First-principles data

Within r2SCAN+rVV10, AgLaSe3Sn (Cmcm) is found to have a formation energy from the elements of -1.1 eV atom⁻¹.
Within r²SCAN, NbTa3Ti (C2/m) is found to have a formation energy from the elements of 0.0 eV atom⁻¹.
Within r2SCAN+rVV10, C19H12BrN3O2 (P-1) is found to have a formation energy from the elements of 0.0 eV atom⁻¹.
Within r2SCAN+rVV10, C6H24Cl6N3Sb (P-1) is found to have a formation energy from the elements of -0.5 eV atom⁻¹.
CoNi2Sc4Zn (R-3m) was studied in r²SCAN, where its formation energy from the elements equals -0.4 eV atom⁻¹.
When Cu3Si (phase not stated) is measured, the formation enthalpy is -13.6 kJ/mol. Within r²SCAN, Cu3Si (Pm-3n) is found to have a formation energy from the elements of 0.0 eV atom⁻¹.
Within r2SCAN+U, F6MgTl2V (Fm-3m) is found to have a formation energy from the elements of -2.9 eV atom⁻¹.
CInIrY2 (P4/mmm) was studied in r²SCAN, where its formation energy from the elements equals -0.6 eV atom⁻¹.
AlCo2Ta2 (P4/mbm) was studied in r²SCAN, where its formation energy from the elements equals -0.2 eV atom⁻¹.
Within r²SCAN, YScMgRu (P4mm) is found to have a formation energy from the elements of -0.3 eV atom⁻¹.
Within r2SCAN+rVV10, C7H6AgI2NS (P21/c) is found to have a formation energy from the elements of -0.1 eV atom⁻¹.
Within r²SCAN, Ca6HNSi2 (P21/c) is found to have a formation energy from the elements of -0.7 eV atom⁻¹.